Simulation summary

Compound	Symmetry	Method	Enthalpy of formation [eV atom⁻¹]
AgLuH2	P4mm	r2SCAN	-0.26